Computed values

SiF4 adsorbed on α-cristobalite SiO2(101) with 4.9 Si-CH3 per nm², coverage 0.61 per nm², intact
functional: r2SCAN+rVV10
minimum non-bonding separation of adsorbate Si from surface H: 3.03 angstrom
largest adsorption-induced change in Si-F bond length: 0.002 angstrom